{"formula": "GaInSTe", "sg": "P-3m1", "xc": "r2SCAN+rVV10", "remark": "doubtful: it includes the strain energy of another functional's geometry", "formation enthalpy [eV atom⁻¹]": -0.46}
{"formula": "Au8Ba3Sn3", "sg": "C2/m", "xc": "HSE", "formation enthalpy [eV atom⁻¹]": -0.55}
{"formula": "LaSiZn", "sg": "I41md", "xc": "OFR2", "remark": "doubtful: it includes the strain energy of another functional's geometry", "formation enthalpy [eV atom⁻¹]": -0.69}
{"formula": "GaI2", "sg": "C2", "xc": "r²SCAN", "formation enthalpy [eV atom⁻¹]": -0.65}
{"formula": "CrTiV4", "sg": "C2/m", "xc": "optB88-vdW", "remark": "doubtful: it includes the strain energy of another functional's geometry", "formation enthalpy [eV atom⁻¹]": 0.02}
{"formula": "Al2HfO9Sr3", "sg": "P-3m1", "xc": "mBEEF", "remark": "doubtful: it includes the strain energy of another functional's geometry", "formation enthalpy [eV atom⁻¹]": -3.12}
{"formula": "CuPtSb", "sg": "Cmce", "xc": "r2SCAN+D3(BJ)", "remark": "doubtful: it includes the strain energy of another functional's geometry", "formation enthalpy [eV atom⁻¹]": -0.24}
{"formula": "Cd2Hg3STe4", "sg": "Cm", "xc": "r²SCAN", "formation enthalpy [eV atom⁻¹]": -0.35}
{"formula": "Ge3NZr5", "sg": "P63/mcm", "xc": "r2SCAN+SOC", "formation enthalpy [eV atom⁻¹]": -1.19}
{"formula": "AuNiY", "sg": "P21/c", "xc": "r2SCAN+rVV10", "formation enthalpy [eV atom⁻¹]": -0.62}
{"formula": "GeNiRu3Si2Zr2", "sg": "Amm2", "xc": "PET-OMat-S (machine-learned potential)", "formation enthalpy [eV atom⁻¹]": -0.62}
{"formula": "RuCo2Rh3Al6", "sg": "Pmm2", "xc": "GGA-PBEsol", "formation enthalpy [eV atom⁻¹]": -0.87}
{"formula": "Al2Cu2InNi2", "sg": "Amm2", "xc": "GGA-PBEsol", "formation enthalpy [eV atom⁻¹]": -0.25}
{"formula": "AuMg5Zn2", "sg": "I4/mcm", "xc": "PET-OMAD-S (machine-learned potential)", "formation enthalpy [eV atom⁻¹]": -0.22}
{"formula": "Gd2Te3", "sg": "Pnma", "xc": "HSE", "remark": "doubtful: it includes the strain energy of another functional's geometry", "formation enthalpy [eV atom⁻¹]": -1.62}
{"formula": "AuSn", "sg": "Pnma", "xc": "WC", "remark": "doubtful: it includes the strain energy of another functional's geometry", "formation enthalpy [eV atom⁻¹]": -0.21, "experiment": "AuSn (nickel arsenide structure, P63/mmc): formation enthalpy -31 kJ/mol"}